First-principles data

Crystal; Theory; Interface spacing [Å]
Ag(111) in contact with TiO2-terminated SrTiO3(001); r2SCAN+rVV10; 2.49
Ru(0001) in contact with Mo2N(101); r2SCAN+rVV10; 1.73
Au(001) in contact with YOF(0001); r2SCAN+rVV10; 2.68
Ni(111) in contact with CeO2(111); r2SCAN+rVV10; 1.43